{"compound": "cubic Hf2Ru6C", "space_group": "Fm-3m", "method": "MS-B86bl", "calculated VBM–CBM gap [eV]": 0.00}
{"compound": "monoclinic TaAt4", "space_group": "C2/m", "method": "rVV10", "B0 [GPa]": 21}
{"compound": "FeIr3", "space_group": "Pm-3m", "system": "Ru substituting for Fe, 1 in 8", "method": "r2SCAN+rVV10", "DOS near EF (about ±0.4 eV) [states/eV per atom]": 0.861, "spin polarisation in the vicinity of the Fermi level [%]": 15.84, "net magnetic moment of the simulation cell (spin only) [Bohr magnetons]": 26.83, "max. atomic spin moment ms [Bohr magnetons]": 3.395}
{"compound": "KIrS2", "space_group": "R-3m", "system": "(11-20) surface, 5.6 Å film", "method": "LDA", "work function [eV]": 3.64}
{"compound": "orthorhombic KCO2H", "space_group": "Cmcm", "system": "(0 1 0) face, film thickness 10.2 Å", "method": "PBEsol", "ionization potential [eV]": 6.22}
{"compound": "tetragonal Sc3Ru2Ga", "space_group": "P4/mmm", "system": "(1 0 1) face, film thickness 12.2 Å", "method": "r2SCAN", "work function [eV]": 3.74}
{"compound": "trigonal W2V2S5Te3", "space_group": "P3m1", "system": "Nb-on-W substitution (Nb(W)) (next to 6 Te), sublattice concentration 1/6", "method": "r2SCAN+D3(BJ)", "lattice constant a [Å]": 3.306, "c lattice constant [Å]": 25.92, "mean dopant–neighbour distance over the 6 closest atoms [Å]": 2.739, "volume change per atom [%]": 0.247}
{"compound": "Ir3Rh", "space_group": "P63/mmc", "method": "HSE06", "calculated VBM–CBM gap [eV]": 0.00}
{"compound": "Ag5F6", "space_group": "C2/m", "system": "neutral Ag vacancy (site 1 of 3), 33-atom cell", "method": "PBEsol", "DOS near EF (about ±0.4 eV) [states/eV per atom]": 0.533}
{"compound": "rhombohedral Lu6RuO12", "space_group": "R-3", "system": "neutral F interstitial (F(i)), 38-atom cell, chemical potentials of the pure elements", "method": "r2SCAN", "remark": "doubtful: a reported test of magnetic order or of stability may not show what is said of it", "formation enthalpy [eV]": -1.74}
{"compound": "Fe2PtPdNi2", "space_group": "P4/mmm", "system": "(101) surface, 10.2 Å film", "method": "HSE12s", "remark": "doubtful: the run may have ended in a false, metastable or unconverged electronic or spin state", "DOS near EF (about ±0.2 eV) [states/eV per atom]": 0.334, "spin polarisation in the vicinity of the Fermi level [%]": -20.72, "max. atomic spin moment ms [Bohr magnetons]": 3.517}
{"compound": "CuAsSe", "space_group": "Pnma", "system": "(100) surface, 17.4 Å film", "method": "PBEsol", "DOS near EF (about ±0.2 eV) [states/eV per atom]": 0.117}
{"compound": "tetragonal ordered In0.5Ga0.5S", "space_group": "I4/mcm", "method": "r2SCAN", "DOS near EF (about ±0.4 eV) [states/eV per atom]": 0.090}
{"compound": "triclinic MgPb5S2Se4", "space_group": "P-1", "system": "Sb-on-Pb substitution (Sb(Pb)) (next to 6 Se), sublattice concentration 1/20", "method": "PBEsol", "lattice constant a [Å]": 4.201, "b lattice parameter [Å]": 8.407, "c lattice constant [Å]": 9.430, "mean dopant–neighbour distance over the 6 closest atoms [Å]": 2.906, "volume change per atom [%]": -0.509}
{"compound": "monoclinic MgCu2SiS3Se", "space_group": "Cm", "method": "SCAN0", "calculated VBM–CBM gap [eV]": 3.69}
{"compound": "monoclinic PbCdBr2I2", "space_group": "C2/m", "system": "isolated sheet, thickness of 2 layers", "method": "HSE06+D3(BJ)", "calculated VBM–CBM gap [eV]": 3.55}
{"compound": "Ce3Rh2", "space_group": "R-3", "method": "LDA", "remark": "doubtful: it includes the strain energy of another functional's geometry", "heat of formation [eV per atom]": -0.43}
{"compound": "NaGaSi", "space_group": "P63/mmc", "system": "(11-20) surface, 4.1 Å film", "method": "HISS", "remark": "doubtful: it includes the strain energy of another functional's geometry", "surface energy σ [J/m^2]": 0.85}
{"compound": "SrHN", "space_group": "Pnma", "system": "(010) surface, 9.7 Å film", "method": "HSEsol", "calculated lowest direct band-gap energy E_dir [eV]": 1.897}
{"compound": "PdCoO2 delafossite", "system": "Ru-on-Pd substitution (Ru(Pd)), sublattice concentration 1/7", "method": "rev-vdW-DF2", "remark": "doubtful: differences from other cells or methods may come from unequal k-meshes, smearings or other settings", "max. atomic spin moment ms [Bohr magnetons]": 0.738}
{"compound": "cubic W4AlSe8", "space_group": "F-43m", "system": "Cl-on-Se substitution (Cl(Se)) (4-fold site), sublattice concentration 1/16", "method": "MACE-MPA-0 (machine-learned potential)", "energy of substitution [eV]": 0.58}
{"compound": "triclinic Ir4Pt4Cu3Ni3", "space_group": "P1", "method": "HSE06", "remark": "doubtful: it includes the strain energy of another functional's geometry", "alloy formation enthalpy from the C2/m parent compounds Ir2Pt2Cu3 and Ir2Pt2Ni3 [meV per atom]": 125.4}
{"compound": "rhombohedral ordered Hf0.25Zr0.75Se2", "space_group": "R-3m", "system": "isolated sheet, thickness of 3 layers", "method": "r2SCAN+D3(BJ)", "calculated VBM–CBM gap [eV]": 0.66}
{"compound": "hexagonal RhCo3", "space_group": "P63/mmc", "system": "neutral H interstitial (H(i)), 24-atom simulation cell", "method": "HSE06", "remark": "doubtful: the cells may be in different spin or electronic states, so their differences needn't come from the stated change", "DOS near EF (about ±0.4 eV) [states/eV per atom]": 0.347, "spin polarisation in the vicinity of the Fermi level [%]": -41.50, "net magnetic moment of the simulation cell (spin only) [Bohr magnetons]": 41.28, "max. atomic spin moment ms [Bohr magnetons]": 2.228}